Simulation summary

## NiSrF$_{4}$, (010) film, about 7 Å thick (on the ordered crystal's own axes), with Br for the outermost F
HSE12s results
net magnetic moment: 0.3 μB per atom

## VTe4 (P4/nbm), sheet, 1 layer
PBEsol+DMFT results
theoretical band gap: 0.0 eV